We ran a photodiode's simulation (drift-diffusion, with HSE06's gap and AMSET on r2SCAN's bands) on HfBa₂O₄ (space group I4/mmm, No. 139) and found that its PD bandwidth is 2.79 GHz, its η × f_3dB is 2.79 GHz, its saturation current density J_sat is 503.0 A/cm² and its photodiode quantum efficiency (QE) at 193 nm is 100 %. When wurtzite-derived orthorhombic SnZnN₂ (space group Pna2₁, No. 33) is calculated with a photodiode's simulation (drift-diffusion, with HSE06's gap and AMSET on r2SCAN's bands), the PD bandwidth is 10.99 GHz, the η × f_3dB is 10.99 GHz, the saturation current density J_sat is 1556.4 A/cm² and the photodiode quantum efficiency (QE) at 248 nm is 100 %. When beta-SnLi₂O₃ (wavelength: 193, thickness: 2000, diameter: 50, bias: 3, gap: HSE06, bands: semilocal, hole mobility: 1, permittivity: 7.5, shift: 1) is calculated with a photodiode's simulation (drift-diffusion from r2SCAN and HSE06, with an input set by hand) (remark: with an input set by hand), the PD bandwidth is 3.39 GHz, the photodiode quantum efficiency (QE) at 193 nm is 99 %, the η × f_3dB is 3.37 GHz and the saturation current density J_sat is 137.0 A/cm². When In7Te10 (space group R32) is calculated with a photodiode's simulation (drift-diffusion, with HSE06's gap and AMSET on r2SCAN's bands), the PD bandwidth is 5.71 GHz, the η × f_3dB is 5.711 GHz, the saturation current density J_sat is 732.6 A/cm² and the photodiode quantum efficiency (QE) at 405 nm is 100 %. When BiYSe₃ (space group R3m, No. 160) (wavelength: 850, thickness: 1500, diameter: 30, bias: 3, gap: HSE06, bands: hse06, hole mobility: 10, shift: 0.45) is calculated with a photodiode's simulation (drift-diffusion from r2SCAN+rVV10 and HSE06, with an input set by hand) (remark: with an input set by hand), the PD bandwidth is 1.53 GHz, the photodiode quantum efficiency (QE) at 850 nm is 78 %, the η × f_3dB is 1.18 GHz and the saturation current density J_sat is 732.5 A/cm². When RhSbS (space group P2₁3, No. 198) is calculated with a photodiode's simulation (drift-diffusion, with HSE06's gap and carriers and r2SCAN+rVV10's spectrum) (remark: for evenly absorbed light, since the calculation absorbs none), the PD bandwidth is 2.51 GHz and the saturation current density J_sat is 666.0 A/cm². We ran a photodiode's simulation (drift-diffusion, with HSE06's gap and carriers and r2SCAN+rVV10's spectrum) on CaB₂C₆ (space group Amm2, No. 38) (wavelength: 850, thickness: 800, diameter: 10, bias: 2.8, gap: HSE06, bands: hse06) and found that its PD bandwidth is 60.23 GHz, its photodiode quantum efficiency (QE) at 850 nm is 100 %, its η × f_3dB is 60.228 GHz and its saturation current density J_sat is 9506.9 A/cm². We ran a photodiode's simulation (drift-diffusion from r2SCAN and HSE06, with an input set by hand) on Ag₃NaO₂ (space group Ibam, No. 72) (wavelength: 355, thickness: 2000, diameter: 50, bias: 3, gap: HSE06, bands: semilocal, hole mobility: 1) (remark: with an input set by hand) and found that its PD bandwidth is 0.95 GHz, its photodiode quantum efficiency (QE) at 355 nm is 100 %, its η × f_3dB is 0.95 GHz and its saturation current density J_sat is 43.2 A/cm². When WHg₃O₆ (space group P1̄, No. 2) is calculated with a photodiode's simulation (drift-diffusion, with HSE06's gap and AMSET on r2SCAN's bands), the PD bandwidth is 1.66 GHz, the η × f_3dB is 1.66 GHz, the saturation current density J_sat is 109.0 A/cm² and the photodiode quantum efficiency (QE) at 355 nm is 100 %. When NaSrLaBr6 (space group P3) (wavelength: 193, thickness: 1000, diameter: 30, bias: 2, gap: HSE06, bands: hse06) is calculated with a photodiode's simulation (drift-diffusion, with HSE06's gap and carriers and r2SCAN's spectrum), the PD bandwidth is 0.496 GHz, the photodiode quantum efficiency (QE) at 193 nm is 100 %, the η × f_3dB is 0.50 GHz and the saturation current density J_sat is 78.9 A/cm². We ran a photodiode's simulation (drift-diffusion, with HSE06's gap and AMSET on r2SCAN's bands) on Ho₂S₃ (space group Pnma, No. 62) and found that its PD bandwidth is 3.42 GHz, its η × f_3dB is 3.42 GHz, its saturation current density J_sat is 273.8 A/cm² and its photodiode quantum efficiency (QE) at 355 nm is 100 %. When InSb₃Se₆ (space group P2₁/m, No. 11) is calculated with a photodiode's simulation (drift-diffusion, with HSE06's gap and carriers and r2SCAN+rVV10's spectrum), the PD bandwidth is 4.60 GHz, the η × f_3dB is 3.83 GHz and the saturation current density J_sat is 1170.3 A/cm².